First-principles data

r2SCAN+rVV10 run on F-terminated m-HfO2(-111) (18.3 F nm⁻²), surface F atom (bonded to Hf; 0.5 Å below the adsorbate-free surface's top heavy atom) beside intact adsorbed MoF6, coverage 0.76 per nm² (remark: the surface is metastable, as it has a lower form; a bond of the surface opens) finished: internuclear distance of the fluorine-hafnium bond = 1.92 Å